Computed values

We ran r²SCAN on the (010) surface plane of W3Mo (Immm, no. 71) (4.5 Å slab) and found that its vacuum work function is 4.61 eV.